| crystal | system | theory | remark | result |
|---|---|---|---|---|
| silicon (100)-(2×1) with a single fluorine on each dimer atom | etch step (*Si)2(*SiF)Si• + CF4(g) → (*Si)2(*SiF)SiF + CF3(g) (the dangling bond taking F from CF4), lateral cell area of 1.18 nm² | r2SCAN+rVV10 | not checked against measurements | initial-state adsorption energy E_ads (negative values indicate binding) -0.26 eV; overall reaction energy, separated reactants to separated products -0.19 eV; reaction energy from the separated reactants to the adsorbed products, before desorption -0.48 eV; ΔE_des of the gaseous product 0.29 eV |
| silanol-terminated SiO2(101) in the α-cristobalite structure, α_OH = 4.9 OH/nm² (single silanols only) | reaction Hf-O-H* + SiMe3(NMe2) → Hf-O-SiMe3* + HNMe2 (next cycle's ligand exchange; following O-H* + HfCl4 → O-HfCl3* + HCl and then O-HfCl3* + H2O → O-HfCl2(OH)* + HCl and then O-HfCl2(OH)* + H2O → O-HfCl(OH)2* + HCl and then O-HfCl(OH)2* + H2O → O-Hf(OH)3* + HCl; the grafted Hf is bonded to one O and one OH of the surface), 1.63 nm² slab cell | r2SCAN+rVV10 | not checked against measurements | binding energy before reaction (negative if bound) -1.01 eV; reaction energy ΔE, separated reactants → separated products -1.08 eV; reaction energy from separated reactants to adsorbed products, before desorption -1.37 eV; energy of desorption of the gaseous product 0.30 eV |